Calculated properties

| Formula | Space group | System | Method | Defect formation energy (no ionic relaxation) [eV] | net moment change [μ_B] |
|---|---|---|---|---|---|
| ZrV2Ga4 | I4/mmm, tetragonal | neutral v_Ga center, at the Ga-rich extreme | DFT-r2SCAN | 2.56 | 0.0 |